## SrMg2Au2Pb2 (R-3m), on the lattice of SrMg2Au2Sn2
rMS-RPBEl results
average DOS within approximately ±0.2 eV of the Fermi level: 0.297 states/eV per atom

## Mo2S3 (No. 11)
LAK results
average DOS within approximately ±0.2 eV of the Fermi level: 0.390 states/eV per atom